We ran TASK on tetragonal VCo3Al2 (space group P4/mmm, #123) (+2.4% uniaxial strain parallel to [001]) and found that its magnetization M is 0.38 μ_B/atom.
When TiRhNi2 (space group I4/mmm) (on the lattice of TiRhCu2) is calculated with r²SCAN, the magnetization M is 0.29 μ_B/atom.
When tetragonal VTl2F4 (space group I4/mmm, #139) (+2.4% (001) biaxial strain, out-of-plane dimension fixed) is calculated with PBEsol, the magnetization M is 0.40 μ_B/atom.
We ran TM on Hf2ZrCo3Ni3Ga3 (space group Imm2) and found that its magnetization M is 0.44 μ_B/atom.
When orthorhombic TiMnAu4 (space group Cmmm, #65) is calculated with HSE06, the magnetization M is 0.81 μ_B/atom.
We ran TM on rhombohedral VGaF6 (space group R-3, #148) (+2.25% equibiaxial strain in (0001)) and found that its magnetization M is 0.25 μ_B/atom.
We ran PBEsol+SOC on cubic Co8N (space group Fm-3m, #225) and found that its magnetization M is 1.27 μ_B/atom.
We ran PBEsol on trigonal VHf2S3Se3 (space group P3m1, #156) (at the lattice parameters of VPt2S3Se3) and found that its magnetization M is 0.12 μ_B/atom.